{"compound": "MnNi2Au", "space_group": "P4/mmm", "method": "r²SCAN", "total magnetic moment per atom [μ_B/atom]": 1.3}
{"compound": "Zr4CoNiBi2", "space_group": "Pm", "method": "r²SCAN", "total magnetic moment per atom [μ_B/atom]": 0.0}
{"compound": "Ca3Co2O7", "space_group": "Cc", "method": "r2SCAN+U", "total magnetic moment per atom [μ_B/atom]": 0.0}
{"compound": "BaAgPuSe3", "space_group": "Cmcm", "method": "r2SCAN+rVV10", "total magnetic moment per atom [μ_B/atom]": 0.8}